DFT results

## an interstitial N2 molecule in amorphous In-Ga-Zn oxide (In:Ga:Zn = 5:1:6), mean over sites beside voids, Fermi level at the conduction band minimum, against N2 gas
DD-PBE0 results
remark: a learned potential made the glass; not checked against measurements; without dispersion
defect formation energy, q = 0: 1.46 eV